We ran r²SCAN+rVV10 shifted to the HSE06 gap on C$_{16}$H$_{20}$N$_2$ (#14) and found that its zero-frequency electronic refractive index is 1.78, its electronic contribution to the dielectric constant is 3.18, its n(589 nm) is 1.84, its long-wavelength birefringence is 0.179, its double refraction for 589 nm light is 0.210 and its Abbe no. is 18.
We ran r²SCAN+rVV10 on BaCa$_2$MnSe$_4$ (#63) and found that its net magnetic moment μ is 0.00 μB/atom.